Calculated properties

| Crystal | Symmetry | Theory | Eu spin moment magnitude (with SOC) [μB] |
|---|---|---|---|
| EuPt$_2$As$_2$ | #129 | r²SCAN | 6.73 |